[r2SCAN] (110)-oriented full-Heusler VCo2Sn surface, film 4.3 angstroms in thickness (remark: doubtful: it includes the strain energy of another functional's geometry): specific surface energy = 1.6 J/m^2
[PBEsol] (110)-oriented ScTaGa2As2 surface (F222, orthorhombic), film 4.4 angstroms in thickness: WF = 4.2 eV
[LDA] δ-HfN, vanadium-for-hafnium substitution, 1 of 16 replaced: N(E) within ~0.4 eV of E_F = 0.300 states/eV per atom
[PET-OMat-S (machine-learned potential)] (010)-oriented ZnGeN2 surface (P21/c, monoclinic), film 15.9 angstroms in thickness: specific surface energy = 1.2 J/m^2